## In-site Zn complexed with added H near the boundary between amorphous Al2O3 and the (001) face of bixbyite In2O3, 3.9 Å from interface 1, on the bixbyite In2O3 side
TASK results
remark: one site in one model; one charge is only metastable; involves a charge at which the stack's own anions bond to each other; the same calculation in HSE06 missed its lab check
ε(+2/+1) − E_VBM of bixbyite In2O3: -0.31 eV